DFT results

Task: estimate the r²SCAN+rVV10 result for KSmS2 (R-3m).
Answer: shear modulus G 30 GPa and E-modulus 75 GPa

Q: What does r²SCAN+rVV10 give for BaCaHgTe3 (Cmcm)?
A: The total magnetic moment per atom is 0.00 Bohr magnetons per atom.

Q: What does r2SCAN give for a neutral Cd vacancy in CaCd2As2 (P-3m1) (Cd-rich)?
A: The ΔE_f is 1.50 eV.

Q: What does r2SCAN give for Hf3Ti7Ga3Sb3(0001) surface (P-62m) (remark: on the Ti side of (0001), next to Ti)?
A: The kinetic barrier to dissociation of surface-bound H2O with the r2SCAN meta-GGA is 0.21 eV, the E_ads(dissociated H2O, adjacent fragments, r2SCAN) is -2.75 eV and the r2SCAN transition-state energy for H2O dissociation is -0.774 eV.